DFT results

Calculations on CrMnSb$_{2}$O$_{8}$ in Cmmm, orthorhombic ([010]–[100] shear strain: +1.5%) with AM05 yield a D(E) averaged from about 0.4 eV below to about 0.4 eV above E$_{F}$ of 0.229 states/eV per atom, a spin polarization P close to the Fermi level of 64.67 % and a maximum atom-resolved spin moment of 3.491 μ_B.

Calculations on Ba$_{4}$Ti$_{3}$Se$_{10}$ in I4/mmm, tetragonal with r2SCAN meta-GGA yield a D(E) averaged from about 0.4 eV below to about 0.4 eV above E$_{F}$ of 0.235 states/eV per atom.

With r2SCAN meta-GGA, we obtain for BaAlAsPO$_{8}$ in P3m1, trigonal a D(E) averaged from about 0.4 eV below to about 0.4 eV above E$_{F}$ of 0.528 states/eV per atom.

With LDA+SOC, we obtain for CuAuLi$_{8}$ in I4$_{1}$/a, tetragonal (-0.5% (001) biaxial strain) a D(E) averaged from about 0.4 eV below to about 0.4 eV above E$_{F}$ of 0.353 states/eV per atom, a strain energy E$_{s}$ of 0.065 meV/atom and a mean biaxial stress (tension positive) of -0.223 GPa.

With r2SCAN+rVV10, we obtain for KPtAu$_{3}$C$_{6}$N$_{6}$ in P312, trigonal (remark: doubtful: a missing or small moment may come from starting with too little spin, or none) a D(E) averaged from about 0.4 eV below to about 0.4 eV above E$_{F}$ of 0.331 states/eV per atom.

Calculations on Ti$_{2}$Si$_{2}$O$_{7}$ in C2/m, monoclinic with MS-B86bl yield a D(E) averaged from about 0.4 eV below to about 0.4 eV above E$_{F}$ of 0.263 states/eV per atom, a spin polarization P close to the Fermi level of 99.37 % and a maximum atom-resolved spin moment of 0.892 μ_B.

Calculations on TaNbWMo in P4/nmm with DFT (PBEsol) yield a D(E) averaged from about 0.4 eV below to about 0.4 eV above E$_{F}$ of 0.716 states/eV per atom and a relative energy vs. P4mm ordering of 1.288 meV/atom.

With rev-vdW-DF2, we obtain for Al$_{3}$B$_{3}$N$_{4}$As$_{2}$ in Amm2, orthorhombic a D(E) averaged from about 0.4 eV below to about 0.4 eV above E$_{F}$ of 0.156 states/eV per atom.

With HSE06 hybrid DFT, we obtain for PtCu$_{15}$ in P-6m2, hexagonal a D(E) averaged from about 0.4 eV below to about 0.4 eV above E$_{F}$ of 0.266 states/eV per atom.

With rSCAN, we obtain for TaTiPtAl$_{3}$ in P-3m1, trigonal (P-3m1 atomic arrangement with 62% mixed pairs) a D(E) averaged from about 0.4 eV below to about 0.4 eV above E$_{F}$ of 0.631 states/eV per atom.

Calculations on Zr$_{2}$Nb$_{2}$FeCo in P42$_{1}$2, tetragonal with PBEsol+SOC yield a D(E) averaged from about 0.4 eV below to about 0.4 eV above E$_{F}$ of 1.225 states/eV per atom.

Calculations on Co$_{5}$NiO$_{8}$ in F-43m, cubic with r2SCAN meta-GGA yield a D(E) averaged from about 0.4 eV below to about 0.4 eV above E$_{F}$ of 0.586 states/eV per atom, a spin polarization P close to the Fermi level of -46.04 % and a maximum atom-resolved spin moment of 2.989 μ_B.

Calculations on GdScCu$_{4}$ in Pnnm, orthorhombic with DFT (PBEsol) yield a D(E) averaged from about 0.4 eV below to about 0.4 eV above E$_{F}$ of 0.702 states/eV per atom, a spin polarization P close to the Fermi level of -4.33 %, a highest zone-center phonon frequency of the computed cell of 228.7 cm^-1, a maximum atom-resolved spin moment of 7.022 μ_B and a relative energy vs. Pmna ordering of -1.343 meV/atom.

Calculations on Ga$_{3}$Al$_{3}$N$_{4}$P$_{2}$ in P3m1, trigonal ([11-20] axis strained by -4.5%, remaining dimensions unchanged) with DFT (PBEsol) yield a D(E) averaged from about 0.4 eV below to about 0.4 eV above E$_{F}$ of 0.106 states/eV per atom, a strain energy E$_{s}$ of 20.73 meV/atom and a uniaxial stress (tension positive) of -11.41 GPa.

Calculations on Hf$_{4}$Pt$_{2}$In$_{5}$ in P2/m, monoclinic ((001) biaxial strain, ε$_{∥}$ = -2.25%, ε$_{⊥}$ = 0) with r2SCAN meta-GGA yield a D(E) averaged from about 0.4 eV below to about 0.4 eV above E$_{F}$ of 0.463 states/eV per atom, a strain energy E$_{s}$ of 16.50 meV/atom and a mean biaxial stress (tension positive) of -5.507 GPa.

With DFT (PBEsol), we obtain for RhMnNi$_{2}$Se$_{8}$ in C2/m, monoclinic (at 4 GPa) (remark: not the ground state) a D(E) averaged from about 0.4 eV below to about 0.4 eV above E$_{F}$ of 0.442 states/eV per atom, a spin polarization P close to the Fermi level of -5.78 % and a maximum atom-resolved spin moment of 3.186 μ_B.

Calculations on Ca$_{2}$CrP$_{3}$ in P-1, triclinic with r2SCAN meta-GGA yield a D(E) averaged from about 0.4 eV below to about 0.4 eV above E$_{F}$ of 0.383 states/eV per atom, a G$_{Hill}$ of 29.44 GPa, a Young's modulus (Voigt–Reuss–Hill average) of 74.37 GPa, a Poisson's ratio (Voigt–Reuss–Hill average) of 0.263, a v$_{L}$ (polycrystal) of 5.486 km s⁻¹ and a polycrystalline transverse sound velocity of 3.111 km s⁻¹.

With OFR2, we obtain for In$_{2}$Pt in I4/mcm, tetragonal a D(E) averaged from about 0.4 eV below to about 0.4 eV above E$_{F}$ of 0.403 states/eV per atom.

With SCAN, we obtain for NiGe2P3 in Cm a D(E) averaged from about 0.4 eV below to about 0.4 eV above E$_{F}$ of 0.260 states/eV per atom.

Calculations on V$_{10}$MnCuSi$_{4}$ in I-42m, tetragonal (at 5 GPa) with BEEF-vdW yield a D(E) averaged from about 0.4 eV below to about 0.4 eV above E$_{F}$ of 0.769 states/eV per atom.

Calculations on Fe$_{14}$AlSn in Cmmm, orthorhombic (-2% (010) biaxial strain) with HSE06 hybrid DFT yield a D(E) averaged from about 0.4 eV below to about 0.4 eV above E$_{F}$ of 0.336 states/eV per atom, a spin polarization P close to the Fermi level of -46.18 % and a maximum atom-resolved spin moment of 3.014 μ_B.

With r2SCAN-L, we obtain for MgTlO6Br in P-31c a D(E) averaged from about 0.4 eV below to about 0.4 eV above E$_{F}$ of 0.396 states/eV per atom and a relative energy vs. P312 ordering of -16.32 meV/atom.

With HSE06 hybrid DFT, we obtain for Hf$_{4}$Fe$_{4}$Cu$_{2}$Rh$_{2}$AlIn$_{3}$ in Fmm2, orthorhombic (-0.5% (001) biaxial strain) a D(E) averaged from about 0.4 eV below to about 0.4 eV above E$_{F}$ of 0.251 states/eV per atom, a spin polarization P close to the Fermi level of 11.52 % and a maximum atom-resolved spin moment of 2.749 μ_B.

With r2SCAN meta-GGA, we obtain for Mn$_{3}$CoPtNi$_{7}$ in Pmm2, orthorhombic a D(E) averaged from about 0.4 eV below to about 0.4 eV above E$_{F}$ of 0.591 states/eV per atom, a spin polarization P close to the Fermi level of -34.65 % and a maximum atom-resolved spin moment of 3.733 μ_B.

Calculations on Pd2AgCu3 in I4/mmm (I4/mmm order with 67% unlike pairs) with HSE06 hybrid DFT yield a D(E) averaged from about 0.4 eV below to about 0.4 eV above E$_{F}$ of 0.179 states/eV per atom.

With LAK, we obtain for TiAl$_{2}$ in I4$_{1}$/amd, tetragonal (at 15 GPa) a D(E) averaged from about 0.4 eV below to about 0.4 eV above E$_{F}$ of 0.356 states/eV per atom.

With optB88-vdW, we obtain for ordered Hf$_{0.25}$Zr$_{0.75}$P in P-6m2, hexagonal a D(E) averaged from about 0.4 eV below to about 0.4 eV above E$_{F}$ of 0.316 states/eV per atom.

With r2SCAN meta-GGA, we obtain for CrCoPt$_{6}$ in P4mm, tetragonal (+1% (001) biaxial strain) a D(E) averaged from about 0.4 eV below to about 0.4 eV above E$_{F}$ of 0.997 states/eV per atom, a maximum atom-resolved spin moment of 3.268 μ_B, a strain energy E$_{s}$ of 2.854 meV/atom and a mean biaxial stress (tension positive) of 3.015 GPa.

Calculations on Ti$_{5}$Ru$_{6}$Al in Immm, orthorhombic with HSE06 hybrid DFT yield a D(E) averaged from about 0.4 eV below to about 0.4 eV above E$_{F}$ of 0.221 states/eV per atom.

Calculations on WHf$_{3}$S$_{4}$Se$_{4}$ in Cc, monoclinic with r2SCAN meta-GGA yield a D(E) averaged from about 0.4 eV below to about 0.4 eV above E$_{F}$ of 0.436 states/eV per atom and a relative energy vs. R3m ordering of 9.789 meV/atom.

With r2SCAN meta-GGA, we obtain for Si$_{2}$CGe in Cmm2, orthorhombic a D(E) averaged from about 0.4 eV below to about 0.4 eV above E$_{F}$ of 0.044 states/eV per atom.

Calculations on ZrNb$_{2}$Si$_{2}$C$_{5}$ in P3m1, trigonal (P3m1 atomic arrangement with 30% mixed pairs) with BEEF-vdW yield a D(E) averaged from about 0.4 eV below to about 0.4 eV above E$_{F}$ of 0.311 states/eV per atom.